First-principles data

Zr3Al3Si2C4 (space group P-3m1) by mBEEF → theoretical band gap 0.0 eV
Tl2Ga2S3Te (space group P3m1) by MACE-MPA-0+D3(BJ) (machine-learned potential) → volume 27 Å³/atom
CuGaGe (space group P4/nmm) by HSE06 hybrid DFT → density of states within about 0.2 eV of the Fermi level 0.317 states/eV per atom
BeGaAlTe4 (space group I-4), -0.8% equibiaxial strain in (001) by evGW0@r2SCAN → theoretical smallest direct gap 2.634 eV